DFT results

compound & system & method & remark & result \\
\hline
the gas-phase dissociative ionization e⁻ + TiMe3 → TiMe2 + CH3⁺ + 2 e⁻ & - & r2SCAN-D4//ωB97X-D3(BJ) & not checked against measurements & thermodynamic threshold energy at 0 K 12.79 eV \\
pristine Cu(111) & ordered monolayer of the phosphonic acid C2H7O3P (R-PO(OH)2 → RPO3H* + ½ H2, R = ethyl), 5.21 × 10¹⁴ molecules/cm², 2 per cell & rev-vdW-DF2 & not checked against measurements & ΔE$_{rxn}$ per molecule (vs uncoated surface + gas, negative if favourable) -1.35 eV; areal reaction energy ΔE/A (uncoated surface and gas as reference, ΔE < 0 favorable) -7.0 eV/nm²; work function of the bare surface 5.07 eV \\